When a vacuum-separated HfO2 (010) slab containing 6 cation layers and constructed from the monoclinic structure (space group P21/c) (surface peroxide formed by adding 2 O to each face of the 26 Å² cell) is calculated with HSE06 on r²SCAN+rVV10 geometries (remark: not checked against measurements; the k-mesh can miss a band edge), the electron affinity (from the bulk band edge, mean of both faces) is 3.29 eV. When a vacuum-separated ZrO2 (001) slab containing 4 cation layers and constructed from the monoclinic structure (space group P21/c) (unpassivated) is calculated with one-shot HSE06 on r²SCAN+rVV10 orbitals and geometries (remark: not checked against measurements; the k-mesh can miss a band edge), the electron affinity (from the bulk band edge, mean of both faces) is 3.06 eV.